Within PBEsol on HSE06 geometries, an interstitial H atom next to an As substitutional on Si (Hᵢ–As_{Si}) in α-quartz SiO₂ (charge -1, spin 1/2, about C1 symmetry, nucleus: O with 1 Si at 1.58 Å and 1 As at 1.92 Å, 1.92 Å from the atom with the most spin) (remark: this charge is never the stable one; the sign means little, as η is near 1) is found to have a ¹⁷O C_Q of -3.27 MHz.
A vacancy on the O sublattice next to a vacancy on the Hf sublattice (V_{O}–V_{Hf}) in polar orthorhombic HfO₂ (#29) (charge -3, spin 1/2, on the O site with 3 Hf at a mean 2.10 Å, about C1 symmetry, nucleus: O with 4 Hf at 2.12 to 2.24 Å, 2.24 Å from the atom with the most spin) was studied in r²SCAN on HSE06 geometries (remark: the electron may be partly the host's own), where its ¹⁷O C_Q equals -1.43 MHz and its spin density integrated over the atom's Voronoi cell equals 0.013 electrons.